crystal  system  method  remark  thermodynamically stable charge state over the entire 4H-SiC band gap [e]
carbon in place of silicon close to where SiO2 meets the polar surfaces of the 4H polytype of SiC  2.1 Å into the amorphous SiO2 from interface 1, the Si face, (0001), of 4H-SiC against SiO2, at a site bonded to 4 O  HISS  one site in one model; shallow levels aren't counted; includes a wider rearrangement of the stack  0.00